First-principles data

Compound & Symmetry & Case & Functional & Remark & Result \\
\hline
InAl4PAs4 & Cm & - & HSE06 & - & volume 23 Å³ per atom \\
TiZr$_3$Pd$_2$ & P4mm & - & HISS & - & volume 19 Å³ per atom \\
TiSn3S4Se4 & C2 & neutral Cu interstitial, 24-atom cell & r2SCAN & - & largest shift of a host atom 0.158 Å \\
ZrHf2Se & Cmcm & - & HSE12 & - & calculated band gap 0.0 eV \\
Hf4InGa & P4/mcc & neutral Hf-on-Ga antisite, 24-atom cell & r2SCAN & - & density of states within about 0.4 eV of the Fermi level 0.740 states/eV per atom \\
rhombohedral neodymium oxide fluoride & R-3m & (0001) surface, 13.0 Å slab & PBEsol & - & mean distance to the nearest neighbour 2.375 Å; distance between the film's outermost nuclei 11.18 Å; shortest distance between two atoms 2.319 Å \\
SrInAlGe$_2$ & P3m1 & (11-20) surface, 6.5 Å slab & r2SCAN & - & surface energy 0.7 J/m² \\
Rh$_5$Ge$_3$ & Pbam & - & HSE06 & - & density of states within about 0.4 eV of the Fermi level 0.397 states/eV per atom \\
RaHN & I4mm & point defect $\mathrm{C_{N}}$, 1-in-8 replacement & DD-r2SCANH & doubtful & calculated widest gap near the Fermi level 1.126 eV \\
Cs2PbGeSb2 & Cm & - & AM05 & - & calculated band gap 0.3 eV \\
Ti$_2$Pd$_3$Ag & P4/mmm & - & mBEEF & - & density of states within about 0.2 eV of the Fermi level 0.990 states/eV per atom \\
CoTeS & - & point defect $\mathrm{Se_{S}}$ in a sheet, 1-in-12 replacement & HSE06 & - & calculated gap between filled and empty levels 0.000 eV \\